Simulation summary

When the interstitial N2 molecule in InGaZnO4 (amorphous, low density, 5.24 g/cm³) (averaged over void-adjacent sites) is calculated with DD-PBE0 + transition-state theory with r²SCAN prefactors (remark: a learned potential made the glass; not checked against measurements; a lower hop is often missed; one hop doesn't show how mobile it is), the log10 of the lowest-energy-barrier N2 hop rate per second at 100 °C (charge 0) is -13.0, the log10 of the lowest-energy-barrier N2 hop rate per second at 250 °C (charge 0) is -5.9 and the log10 of the lowest-energy-barrier N2 hop rate per second at 400 °C (charge 0) is -2.0.

When an O vacancy with one H inside, in amorphous InLaO (cation ratio In:La = 5:1) (averaged over sites) is calculated with HISS + transition-state theory with r²SCAN prefactors (remark: a learned potential made the glass; not checked against measurements; in r2SCAN it would probably ionise first at some sites), the base-10 logarithm of the transition-state-theory rate (per second) for metal-bound H to hydroxyl conversion over the lowest barrier, q = +1, 100 °C is -5.7, the base-10 logarithm of the transition-state-theory rate (per second) for metal-bound H to hydroxyl conversion over the lowest barrier, q = +1, 250 °C is -0.4 and the base-10 logarithm of the transition-state-theory rate (per second) for metal-bound H to hydroxyl conversion over the lowest barrier, q = +1, 400 °C is 2.6.

We ran HSE06 + transition-state theory with r²SCAN prefactors on amorphous indium gallium zinc oxide (In:Ga:Zn = 3:1:2 in atomic ratio) with interstitial fluorine (averaged over sites) (remark: a learned potential made the glass; not checked against measurements; a lower hop is often missed; one hop doesn't show how mobile it is) and found that its decimal logarithm of the per-second rate for F hopping to another site over the lowest barrier, charge -1, at 100 °C is -0.9, its decimal logarithm of the per-second rate for F hopping to another site over the lowest barrier, charge -1, at 250 °C is 3.1 and its decimal logarithm of the per-second rate for F hopping to another site over the lowest barrier, charge -1, at 400 °C is 5.3.

When H at an interstitial site in amorphous In-Nb oxide (In:Nb = 5:1 at. ratio) (averaged over sites) is calculated with HISS + transition-state theory with r²SCAN prefactors (remark: a learned potential made the glass; not checked against measurements), the log10 k_hop(100 °C) in s⁻¹, minimum-Ea H⁺ transfer to a neighbouring O, defect charge +1 is 4.3, the log10 k_hop(250 °C) in s⁻¹, minimum-Ea H⁺ transfer to a neighbouring O, defect charge +1 is 6.8 and the log10 k_hop(400 °C) in s⁻¹, minimum-Ea H⁺ transfer to a neighbouring O, defect charge +1 is 8.1.

We ran HSE06 (relaxed in HSE06) + transition-state theory with r²SCAN prefactors on amorphous indium gallium zinc oxide (In:Ga:Zn = 3:2:1 in atomic ratio) with interstitial hydrogen (averaged over sites) (remark: a learned potential made the glass; not checked against measurements; in r2SCAN it would probably ionise first at some sites) and found that its log10(rate/s⁻¹) at T = 100 °C, metal-bound H hopping to another metal by the lowest-barrier path, charge -1 is 2.7.

We ran DD-PBE0 + transition-state theory with r²SCAN prefactors on amorphous indium tungsten zinc oxide (In:W:Zn = 3:1:2 in atomic ratio) with interstitial hydrogen (averaged over sites) (remark: a learned potential made the glass; not checked against measurements) and found that its base-10 logarithm of the transition-state-theory rate (per second) for metal-bound H to hydroxyl conversion over the lowest barrier, q = -1, 100 °C is 0.6, its base-10 logarithm of the transition-state-theory rate (per second) for metal-bound H to hydroxyl conversion over the lowest barrier, q = -1, 250 °C is 4.1 and its base-10 logarithm of the transition-state-theory rate (per second) for metal-bound H to hydroxyl conversion over the lowest barrier, q = -1, 400 °C is 6.1.

When Cl_O in amorphous In-Zn oxide (In:Zn = 1:3) (averaged over sites) is calculated with DD-PBE0 + transition-state theory with r²SCAN prefactors (remark: a learned potential made the glass; not checked against measurements; a lower hop is often missed; one hop doesn't show how mobile it is), the decimal logarithm of the per-second rate for Cl hopping to another site over the lowest barrier, charge +1, at 100 °C is -14.0, the decimal logarithm of the per-second rate for Cl hopping to another site over the lowest barrier, charge +1, at 250 °C is -6.3 and the decimal logarithm of the per-second rate for Cl hopping to another site over the lowest barrier, charge +1, at 400 °C is -2.0.

We ran r²SCAN + transition-state theory on interstitial O in amorphous In-Ga-Zn oxide (In:Ga:Zn = 4:1:1) (mean over sites) (remark: a learned potential made the glass; not checked against measurements; it may sooner change its charge at most sites; a lower hop is often missed) and found that its log10(rate/s⁻¹) of the lowest-barrier onward hop of the spare oxide ion, q = -2, T = 100 °C is 1.4, its log10(rate/s⁻¹) of the lowest-barrier onward hop of the spare oxide ion, q = -2, T = 250 °C is 4.8 and its log10(rate/s⁻¹) of the lowest-barrier onward hop of the spare oxide ion, q = -2, T = 400 °C is 6.7.

When a V_O+2H complex in a-InZnO (In:Zn = 1:2) (averaged over sites) is calculated with DD-PBE0 + transition-state theory with r²SCAN prefactors (remark: a learned potential made the glass; not checked against measurements; a larger cell would probably lower r2SCAN's barrier at some sites), the decimal logarithm of the per-second rate of the lowest-barrier step from two metal-bonded H to one metal-bonded H plus a hydroxyl group at 100 °C, charge 0 is -1.6.

We ran HSE06 (relaxed in HSE06) + transition-state theory with r²SCAN prefactors on Cl at an interstitial site in amorphous In-Ga oxide (In:Ga = 2:1 at. ratio) (averaged over sites) (remark: a learned potential made the glass; not checked against measurements; a lower hop is often missed; one hop doesn't show how mobile it is) and found that its decimal logarithm of the per-second rate for Cl hopping to another site over the lowest barrier, charge -1, at 100 °C is -4.7, its decimal logarithm of the per-second rate for Cl hopping to another site over the lowest barrier, charge -1, at 250 °C is 0.3 and its decimal logarithm of the per-second rate for Cl hopping to another site over the lowest barrier, charge -1, at 400 °C is 3.1.